Computed values

| Compound | Space group | Case | Method | Result |
|---|---|---|---|---|
| ordered Ge0.5Si3.5C | Imm2, #44 | +1.5% shear strain between [010] and [001] | PET-OMat-S (machine-learned potential) | energy relative to the unstrained cell 1.044 meV/atom; shear stress 1.423 GPa |
| NaO2Cl | C2/c, #15 | - | AM05 | electron effective mass 1.17 m_e |
| ordered CdS0.25Se0.75 | Pmm2, #25 | - | r2SCAN+rVV10 | volume 28 Å³/atom |
| InScBr6 | Fm-3m, #225 | - | PET-MAD-S 1.6+D3(BJ) (machine-learned potential) | longitudinal speed of sound in a polycrystal 4.000 km/s; transverse speed of sound in a polycrystal 2.082 km/s; elastic Debye temperature 207.9 K |
| C4H6 | C2/m, #12 | - | SCC-DFTB+LJ (tight binding) | hole mass (harmonic mean over directions) 2.181 m_e |
| Sr2RuFeO6 | C2/m | - | hybrid DFT (HSE06) | volume 12 Å³/atom |
| VTi2HfO8 | C222, #21 | +1.6% biaxial strain in the (100) plane, other dimensions held | SCAN | largest spin moment on one atom 0.956 μB |
| Al2Cu2NiPtNb2 | P-4m2, #115 | - | DFT (r2SCAN) | formation energy -0.4 eV/atom |
| AlMoV2 | P4_2/mmc, #131 | -0.5% uniaxial strain along [110] | DFT (r2SCAN) | volume 14 Å³/atom |
| L12 Ir3V | - | at 2 GPa | DFT (LDA) | elastic constant C44 304.4 GPa; Poisson's ratio (Hill average) 0.230; longitudinal speed of sound in a polycrystal 6.068 km/s; transverse speed of sound in a polycrystal 3.596 km/s; elastic Debye temperature 499.8 K |
| FeCuO2 | P6_3/mmc, #194 | spins up-up-down-down | DFT-PBEsol | mean distance to the nearest neighbour 1.864 Å |
| W3NbSe5Te3 | P3m1, #156 | +3% uniaxial strain along [0001] | r2SCAN+rVV10 | volume 23 Å³/atom |